Computed values

Formula & Space group & Case & Functional & Remark & Result \\
\hline
Ir(111) whose terrace holds 5.9 Cl atoms per nm² & - & etch step *IrCl2 + *Cl → IrCl3(g) (the Ir is an adatom, and takes Cl from the terrace), 1.02 nm^2 surface supercell & transition-state theory on RPBE//r2SCAN+rVV10 & not checked against measurements; the products lie above the transition state & base-10 logarithm of the rate constant over the barrier, in s⁻¹, at 25 °C 9.4; base-10 logarithm of the rate constant over the barrier, in s⁻¹, at 250 °C 10.7; base-10 logarithm of the rate constant over the barrier, in s⁻¹, at 600 °C 11.4 \\
monoclinic hafnium oxide & P21/c & B interstitial (B(i)), total magnetic moment 0 μB for q = -1 and 1 μB for q = -2 & DD-r2SCAN & a lower electronic state was found; one charge is never the lowest (negative U); such values missed their lab check & vertical photoionisation energy for electron release from charge state -2 2.60 eV \\
InAs (F-43m) with Te on 3.7% of the As sites (6.6×10²⁰ cm⁻³) & - & periodic array of neutral dopants, at the undoped r2SCAN+rVV10 lattice, no spin-orbit coupling & LAK on r2SCAN geometries & the same calculation in HSE06 missed its lab check & theoretical host band gap change from the same number of free electrons alone (jellium countercharge, no dopant atoms) -0.008 eV \\
amorphous InGaZnO4 & - & O atom (neighbours Zn at 1.99 Å (which has 4 O), In at 2.01 Å (5 O), In at 2.18 Å (6 O); 3.32 Å from the defect) at an O vacancy (charge 0; the missing O was bonded to 1 In and 3 Zn; nearest metals Zn at 1.6 Å, In at 1.7 Å, Zn at 1.8 Å, Zn at 2.8 Å and Zn at 3.3 Å), convolved with a 1 eV broadening function, energies calibrated on the observed peak of ZnO & r2SCAN with half a core hole & such values missed their lab check; a learned potential made the glass; includes a lasting rearrangement of the glass & O K-edge absorption threshold (taken at a cross-section of 0.25 Mb) 530.92 eV; O K-edge XAS intensity-weighted average energy (IWAE, 528–548 eV) 538.34 eV; location of the 1st of 4 maxima in the O K-edge absorption cross-section 532.8 eV; O K-edge XAS peak position (peak 2 of 4) 535.0 eV; position of the 3rd of 4 oxygen K-edge X-ray absorption peaks 537.2 eV; O K-edge XAS peak position (4th of 4 peaks) 539.1 eV \\
the reaction cyclo[C(CH2CH3)CH2CH2CHCH]* → EtCpH* + H* on Rh(211) & - & EtCpH: 1-ethylcyclopentadiene & harmonic transition-state theory on optB88-vdW//rev-vdW-DF2 & the same calculation in rev-vdW-DF2 missed its lab check on barriers & log10 k_fwd (s⁻¹) at 200 °C 11.1; log10 k_fwd (s⁻¹) at 300 °C 11.4; log10 k_fwd (s⁻¹) at 400 °C 11.6; log10 k_b (s⁻¹ per site, unit coverages) at 300 °C 6.7 \\
AbBcA BaCcB-stacked bilayer Ga2Se3 (α-In2Se3 structure) with the tetrahedral sides facing outward & - & anion positions in capital letters, lowest atomic plane first & optB86b-vdW & not checked against measurements & VBM relative to the vacuum level above -4.960 eV; conduction band edge E_c relative to the vacuum level on the upper side -4.215 eV \\
the gas-phase reaction In(NH2)(NMe2)2 → In(NH2)(NMe2) + NMe2 & - & - & PBE0-D3(BJ) & not checked against measurements & ΔH_diss(298 K) of the bond 213.6 kJ mol⁻¹; reaction entropy ΔS_r (298 K, 1 bar) 172 J/(mol K) \\
amorphous phase of In-Ga-Zn-O with 1:2:1 cation stoichiometry & - & O atom (neighbours Ga at 1.92 Å (which has 5 O), Zn at 1.94 Å (5 O), In at 2.28 Å (5 O), In at 2.29 Å (5 O); 2.97 Å from the defect) at an O vacancy (charge +1; the missing O was bonded to 3 In; nearest metals In at 2.0 Å, In at 2.2 Å, In at 2.8 Å, Ga at 3.3 Å and Ga at 3.9 Å) & DFT (r2SCAN) & a learned potential made the glass; this form is never the stable one in HSE06 & local s spin magnetization inside the PAW sphere 0.010 electrons; spin-up minus spin-down p occupancy of the atom's PAW sphere 0.075 electrons \\
CH3CH* dissociation to CH2CH* + H* on the (110) face of the γ phase of TiAl, Al-terminated & - & - & optB88-vdW//rev-vdW-DF2 & not checked against measurements & surface reaction energy ΔE, each adsorbate in its own cell 0.05 eV \\
isolated neutral B–Ne atom pair & - & state: lowest found, energy reference: free atoms & scalar-relativistic LDA & not checked against measurements & interaction potential at an internuclear distance of 1.2 Å 3.882 eV; interaction potential at an internuclear distance of 1.3 Å 2.684 eV; interaction potential at an internuclear distance of 1.4 Å 1.905 eV; interaction potential at an internuclear distance of 1.5 Å 1.361 eV; interaction potential at an internuclear distance of 1.6 Å 0.963 eV; interaction potential at an internuclear distance of 1.8 Å 0.445 eV \\
ruthenium aluminide & Pm-3m & one F atom captured by the Al monovacancy, F coordinated by 2 Al and 2 Ru, one Ru displaced from its lattice site onto the Al sublattice & DFT (r2SCAN) & - & lowest of the three local vibrational mode energies of F (host atoms fixed) 17 meV; ħω_2 of F in the frozen host (ω_1 ≤ ω_2 ≤ ω_3) 24 meV; highest of the three localised-mode energies of fluorine (frozen host) 37 meV \\
MeNCH2 adsorbed on bare Cu(111) & - & coverage 1.14 per nm², intact & rev-vdW-DF2 & the same calculation in r2SCAN+rVV10 missed its lab check & E_ad (negative values indicate attraction to the surface) -0.78 eV \\